Compound & Space group & Functional & Remark & Result \\
\hline
AlGa$_{3}$PAs$_{3}$ & P3m1 & DFT (r2SCAN) & - & unit cell dimension a 3.959 Å; cell parameter along the c axis 13.06 Å; volumetric mass density 4.608 g/cc; average nearest-neighbour interatomic distance 2.417 Å \\
FeOsSrO$_{6}$ & P$\bar{3}$1m & DFT-PBEsol & not the ground state & degree of spin polarisation around E$_{F}$ -22.76 %; largest atomic spin magnetic moment 2.158 μB \\